formula & space group & experiment & method & shear modulus G [GPa] & Young's modulus E [GPa] \\
\hline
HfTiSi3Se & Cmcm & - & DFT (r2SCAN) & 58 & 134 \\
CaSO$_3$ & P2$_1$/c & - & DFT (r2SCAN) & 25 & 67 \\
La2CdAs2P2 & P21 & - & DFT (r2SCAN) & 38 & 96 \\
ScZrBi$_2$ & Pmma & - & r²SCAN+rVV10 & 42 & 106 \\
Hf$_3$GeSi$_5$ & Cmcm & - & DFT (r2SCAN) & 97 & 234 \\
TiGeF$_6$ & P1 & - & DFT (r2SCAN) & 7 & 17 \\
ScNi$_4$Ge$_2$ & P4$_2$/mnm & - & DFT (r2SCAN) & 60 & 161 \\
Sr$_5$Ru$_3$H$_{16}$ & R3m & - & DFT (r2SCAN) & 34 & 85 \\
V$_2$TeO$_7$ & P2$_1$2$_1$2$_1$ & - & DFT (r2SCAN) & 12 & 31 \\
BaLa$_2$Fe$_2$O$_7$ & P4$_2$/mnm & - & r²SCAN+U & 74 & 189 \\
LiMg2Pt & Fm-3m & - & DFT (r2SCAN) & 38 & 97 \\
Y$_3$TaO$_7$ & Cmcm & - & DFT (r2SCAN) & 97 & 245 \\
Al$_2$SiO$_5$ & C2/m & Al2SiO5 (sillimanite, Pnma): shear modulus = 91.5 GPa (298 K, Voigt-Reuss-Hill average), Young's modulus = 236 GPa (single crystal, isotropic average) & DFT (r2SCAN) & 121 & 297 \\
Ba$_7$Zn$_2$In$_4$Sn$_6$Br$_2$ & R3m & - & r²SCAN+rVV10 & 22 & 54 \\
BeAu$_2$O$_4$ & I4$_1$/amd & - & r²SCAN+rVV10 & 62 & 159 \\
TlCoRhO$_4$ & Pnma & - & DFT (r2SCAN) & 31 & 79 \\
Bi$_2$HgO$_4$ & C2/m & - & r²SCAN+D4 & 23 & 58 \\
NaLiMgGeSe4 & I-4 & - & r²SCAN+rVV10 & 10 & 28 \\
Na3Er2IrS6 & C2/m & - & DFT (r2SCAN) & 31 & 77 \\
Ce$_3$Sc$_4$N$_8$ & R-3m & - & DFT (r2SCAN) & 92 & 234 \\
LuV$_6$S$_8$ & P-3m1 & - & DFT (r2SCAN) & 61 & 149 \\
LiPt$_2$Be & Fm-3m & - & DFT (PBEsol) & 96 & 245 \\
Pt$_2$In$_3$ & P3m1 & - & DFT (r2SCAN) & 35 & 95 \\
MgTa$_6$S$_3$ & I4/mmm & - & r²SCAN+rVV10 & 47 & 123 \\